[GGA-PBEsol] La2Co2Pb [R-3m, rhombohedral]: formation energy = 0.06 eV/atom
[HSE06 hybrid DFT] Ba2RuFeO6 [P4/mmm, tetragonal], P4/mmm order with 33% unlike pairs: net magnetization = 0.75 μB/atom
[MS2] TaIr7 [Fm-3m, cubic]: density of electronic states g(E) within roughly 0.2 eV on either side of the Fermi level = 0.782 states/eV per atom
[PBEsol+U+D4] Zn2SeO [P-4m2, tetragonal] (remark: doubtful): εs = 12.3